Calculated properties

Mg-doped GaAlAs2 (P-4m2, 3.12% of Al sites substituted, 3.4×10²⁰ cm⁻³), ordered alloy, periodic dopants in charge state q = 0, undoped lattice parameters from r2SCAN, w/o SOC
functional: LAK on r2SCAN geometries
remark: the same calculation in HSE06 missed its lab check
theoretical band gap change of the undoped host at the same hole concentration in a jellium background: 0.004 eV
shift of the absorption edge to higher energy in the dopant-free host with the same number of holes in jellium: 0.156 eV
hole optical effective mass (undoped host, same hole concentration, jellium background): 0.484 m₀
unscreened plasmon energy of the undoped host at matched hole density in a homogeneous neutralizing background: 0.988 eV

AlP (F-43m) with Sn on 1.56% of the Al sites (3.8×10²⁰ cm⁻³), periodic array of neutral dopants, at the undoped r2SCAN lattice, no spin-orbit coupling
functional: HSE06 on r2SCAN geometries
remark: this method missed its lab check
theoretical change in E_g on adding as many electrons to the undoped host in jellium: -0.024 eV
optical mass m_opt with the donors replaced by host atoms and jellium at the same free-electron count: 0.371 m₀
bare free-carrier plasmon energy of the impurity-free host with the same number of added electrons in jellium: 1.19 eV

selenium-doped c-BN (F-43m) (Se on 1.56% of N sites, 1.3×10²¹ Se atoms per cm³), without spin-orbit coupling, periodic arrangement of neutral dopant atoms, undoped bulk r2SCAN cell dimensions
functional: r²SCAN
remark: the same calculation in HSE06 missed its lab check
theoretical change in E_g on adding as many electrons to the undoped host in jellium: -0.011 eV
optical mass m_opt with the donors replaced by host atoms and jellium at the same free-electron count: 0.417 m₀
bare free-carrier plasmon energy of the impurity-free host with the same number of added electrons in jellium: 2.10 eV

GaSb:Se (F-43m, N_Se = 5.5×10²⁰ cm⁻³, 3.12% of Sb sites), ordered neutral dopants, r2SCAN+rVV10 lattice parameters of the pristine host, spin-orbit coupling neglected
functional: TASK on r2SCAN geometries
remark: the same calculation in HSE06 missed its lab check
theoretical change in E_g on adding as many electrons to the undoped host in jellium: -0.003 eV

AlSb:Ge (F-43m, N_Ge = 5.4×10²⁰ cm⁻³, 3.12% of Sb sites), ordered neutral dopants, r2SCAN+rVV10 lattice parameters of the pristine host, spin-orbit coupling neglected
functional: LAK on r2SCAN geometries
remark: the same calculation in HSE06 missed its lab check
theoretical band gap change of the undoped host at the same hole concentration in a jellium background: 0.014 eV
hole optical effective mass (undoped host, same hole concentration, jellium background): 0.422 m₀
unscreened plasmon energy of the undoped host at matched hole density in a homogeneous neutralizing background: 1.32 eV

AlP:Mg (F-43m, N_Mg = 3.8×10²⁰ cm⁻³, 1.56% of Al sites), without spin-orbit coupling, periodic arrangement of neutral dopant atoms, undoped bulk r2SCAN cell dimensions
functional: TASK on r2SCAN geometries
remark: the same calculation in HSE06 missed its lab check
theoretical band gap change of the undoped host at the same hole concentration in a jellium background: 0.015 eV
hole optical effective mass (undoped host, same hole concentration, jellium background): 0.620 m₀
unscreened plasmon energy of the undoped host at matched hole density in a homogeneous neutralizing background: 0.920 eV

S-doped GaAlAs2 (P-4m2, 3.12% of As sites substituted, 6.8×10²⁰ cm⁻³), ordered alloy, periodic dopants in charge state q = 0, undoped lattice parameters from r2SCAN, w/o SOC
functional: TASK on r2SCAN geometries
remark: the same calculation in HSE06 missed its lab check
theoretical change in E_g on adding as many electrons to the undoped host in jellium: -0.017 eV